1. (100) Zn2AuMg surface in No. 119, 12.2 Å thick film: TM density of states within about 0.2 eV of the Fermi level 0.275 states/eV per atom
2. (110) AlCa2Sr surface in No. 99, 5.4 Å thick film: DFT (r2SCAN) (remark: doubtful) density of states within about 0.2 eV of the Fermi level 0.884 states/eV per atom
3. (110) ZrTiCrN3 surface in No. 107, 8.7 Å thick film: BEEF-vdW density of states within about 0.2 eV of the Fermi level 0.278 states/eV per atom, spin polarisation near the Fermi level -28.96 %, largest spin moment on one atom 3.236 μB
4. (10-10) Ga2Pd2ScLa surface in No. 164, 7.7 Å thick film: HSE03+SOC density of states within about 0.2 eV of the Fermi level 0.689 states/eV per atom
5. Au3Ag4Sn2 in C2/m: hybrid DFT (HSE06) density of states within about 0.2 eV of the Fermi level 0.286 states/eV per atom
6. PtCo, (10-10)-cut slab, around 9 angstroms thick, outermost platinum swapped out for nickel: DFT (r2SCAN) density of states within about 0.2 eV of the Fermi level 0.777 states/eV per atom, spin polarisation near the Fermi level -55.83 %, largest spin moment on one atom 2.155 μB
7. RuHfSb in No. 216: HISS density of states within about 0.2 eV of the Fermi level 0.905 states/eV per atom, mean Fermi velocity 3.903 10⁵ m/s
8. AuCa2Sr in No. 99: DFT (LDA) density of states within about 0.2 eV of the Fermi level 0.866 states/eV per atom, mean Fermi velocity 3.633 10⁵ m/s